Calculated properties

With HSE06+D3, we obtain for C7H3ClN2O2 (space group P-1) (+1.5% (001) biaxial strain) a longest H–X distance (X = first-shell neighbor) of 1.083 angstrom and an out-of-plane strain ε_⊥ for the (001) orientation of -1.187 %.
Calculations on C8H6S2 (space group P2_1/c) (-1.5% uniaxial strain parallel to [001]) with HSE06+D3 yield a longest H–X distance (X = first-shell neighbor) of 1.082 angstrom and an average Poisson strain of 0.653 %.